When butylsilane adsorbed on bare TiN(100) surface (slab cell with a surface area of 1.16 nm²) is calculated with r²SCAN+rVV10 (remark: not checked against measurements), the adsorption energy for molecular (undissociated) adsorption, negative if favorable is -1.26 eV.
When MoCl5 adsorbed on a full inhibitor layer of bis(dimethylamino)dimethylsilane (bound by SiMe2(NMe2)2 + H* → SiC4H12N* + C2H7N; 2.3 per nm²), less one molecule per cell, on hydroxylated m-ZrO$_2$($\bar{1}$11) surface (4.5 bridging OH/nm²) (slab cell with a surface area of 1.33 nm²) is calculated with rev-vdW-DF2//r²SCAN+rVV10 (remark: not checked against measurements; includes a rearrangement of the surface), the adsorption energy for molecular (undissociated) adsorption, negative if favorable is -3.08 eV.
When Mo(CO)6 adsorbed on a full inhibitor layer of CF3COOH (bound by CF3COOH + OH* → C2O2F3* + H2O; 3.4 per nm²), less one molecule per cell, on amorphous SiO$_2$ surface bearing 4.1 OH groups per nm² (slab cell with a surface area of 1.45 nm²) is calculated with HSE06-D3(BJ)//r²SCAN+rVV10 (remark: not checked against measurements; one patch of a glass that a learned potential made; the slab has a lower form), the adsorption energy for molecular (undissociated) adsorption, negative if favorable is -0.62 eV.
When MoCl5 adsorbed on a full inhibitor layer of benzotriazole (bound by benzotriazole → C6H5N3*; 2.0 per nm²) on bare Mo(110) (1.54 nm² cell) is calculated with optB88-vdW//r²SCAN+rVV10 (remark: not checked against measurements; the inhibitors move aside, over an unknown barrier), the adsorption energy for molecular (undissociated) adsorption, negative if favorable is -3.28 eV.
We ran r²SCAN+rVV10 on W(CO)6 adsorbed on amorphous Al2O3 with 7.2 OH per nm² (1.11 nm² cell) (remark: not checked against measurements; includes a surface proton's move; one patch of a glass that a learned potential made; the slab has a lower form) and found that its adsorption energy for molecular (undissociated) adsorption, negative if favorable is -0.81 eV.
When H2 adsorbed on amorphous Si$_3$N$_4$ (4.3 NH$_2$ and 4.3 NH per nm²) with MoF$_6$ chemisorbed at a surface N-H site as N-MoF$_5$* after loss of HF (slab cell with a surface area of 1.16 nm²) is calculated with r²SCAN+rVV10 (remark: not checked against measurements; one patch of a glass that a learned potential made; the precursor's own reaction is doubtful; the slab has a lower form), the adsorption energy for molecular (undissociated) adsorption, negative if favorable is -0.08 eV.
We ran RPBE//r²SCAN+rVV10 on triethylaluminium adsorbed on clean tungsten (110) surface (slab cell with a surface area of 1.13 nm²) (remark: not checked against measurements; a lower, reacted state exists) and found that its adsorption energy for molecular (undissociated) adsorption, negative if favorable is -0.39 eV.
When (1-ethyl-1,4-cyclohexadiene)(ethylbenzene)ruthenium adsorbed on amorphous TiO$_2$ surface bearing 4.1 OH groups per nm² (slab cell with a surface area of 1.46 nm²) is calculated with rev-vdW-DF2//r²SCAN+rVV10 (remark: not checked against measurements; crowded by its periodic images; one patch of a glass that a learned potential made), the adsorption energy for molecular (undissociated) adsorption, negative if favorable is -1.23 eV.
We ran ωB97M-V//r²SCAN+rVV10 on bis(ethylcyclopentadienyl)ruthenium adsorbed on a full inhibitor layer of butylphosphonic acid (bound by BuPO3H2 + OH* → PC4H10O3* + H2O; 3.3 per nm²) on amorphous HfO$_2$ surface bearing 6.7 OH groups per nm² (slab cell with a surface area of 1.19 nm²) (remark: not checked against measurements; one patch of a glass that a learned potential made) and found that its adsorption energy for molecular (undissociated) adsorption, negative if favorable is -0.93 eV.
When bis(diethylamino)silane adsorbed on a full inhibitor layer of aniline (bound by aniline → C6H6N* + ½ H2; 1.9 per nm²) on clean ruthenium (0001) surface (slab cell with a surface area of 1.57 nm²) is calculated with optB88-vdW//r²SCAN+rVV10 (remark: not checked against measurements), the adsorption energy for molecular (undissociated) adsorption, negative if favorable is -1.94 eV.
When MoO2Br2 adsorbed on amorphous Ta$_2$O$_5$ surface bearing 4.7 OH groups per nm² (slab cell with a surface area of 1.27 nm²) is calculated with HSE06-D3(BJ)//r²SCAN+rVV10 (remark: not checked against measurements; includes a surface proton's move; one patch of a glass that a learned potential made; the slab has a lower form), the adsorption energy for molecular (undissociated) adsorption, negative if favorable is -1.75 eV.
We ran optB88-vdW//r²SCAN+rVV10 on RuO4 adsorbed on a full inhibitor layer of aniline (bound by aniline → C6H6N* + ½ H2; 5.4 per nm²), less one molecule per cell, on clean copper (111) surface (slab cell with a surface area of 1.48 nm²) (remark: not checked against measurements; it binds more strongly between the inhibitors; the adsorbed precursor is ionized, so this holds only at about one per cell) and found that its adsorption energy for molecular (undissociated) adsorption, negative if favorable is -0.70 eV.